First-principles data

## Si(100)-(2×1)-H phase with all dimers doubly occupied as H–Si–Si–H, band of the skeletal bend at CH bonded to two C and Hf (mixed with the bend of CH bonded to two C and Hf; the highest in wavenumber of 3 such; 2 modes per cell) at the reacting site after the step Si-H* + Hf(MeCp)2Me(OMe) → Si-Hf(MeCp)2(OMe)* + CH4, simulation cell of 1.2 nm²
r²SCAN+rVV10 results
remark: the product may have lower forms
harmonic band position averaged over modes with intensities as weights: 864 cm^-1

## amorphous Ga-Zn oxide (Ga:Zn = 1:5), 10 non-hydroxyl O atoms (those within 4 Å of the defect) at interstitial H (charge -1; as a hydroxyl; nearest metals Zn at 2.3 Å, Zn at 2.3 Å, Ga at 2.4 Å, Zn at 2.4 Å and Zn at 2.6 Å)
r²SCAN results
remark: not checked against measurements; a learned potential made the glass; it may ionize in a larger cell; metals trap two of the electrons, and in HSE06 such forms are almost never as stable as charge +1; without the cell's charged background, about 0.2 eV higher per unit of positive charge
average initial-state O 1s core-level binding energy shift relative to the same atoms in the defect-free structure: -0.13 eV

## the reaction ZrBr4* + AlI2* → AlBrI2* + ZrBr3* on Al-terminated D023-ZrAl3(110)
harmonic transition-state theory on optB88-vdW//rev-vdW-DF2 results
remark: the same calculation in rev-vdW-DF2 missed its lab check on barriers; further bonds break past the saddle
lg(k_f/s⁻¹) at 200 °C, site-normalised, unit coverages: 5.6
lg(k_f/s⁻¹) at 300 °C, site-normalised, unit coverages: 6.8
lg(k_f/s⁻¹) at 400 °C, site-normalised, unit coverages: 7.7
log10 of the reverse rate coefficient in s⁻¹ per surface site at 300 °C, for unit coverages of the reacting species: 10.3

## free-standing (100) slab of tetragonal (P42/nmc) Hf0.5Zr0.5O2 with 8 cation layers, alternating Hf/Zr planes, NH replacing O at a coverage of 1 per 37 Å² per side, indexed to a 3.6 × 3.6 × 5.2 Å cell
HSE06 on r²SCAN+rVV10 geometries results
remark: not checked against measurements; the bare film is only metastable; it may have no barrier to the lower form; only metastable
reaction energy relative to the bare film per O replaced by NH, with NH3 consumed and H2O released (negative if favorable): 0.748 eV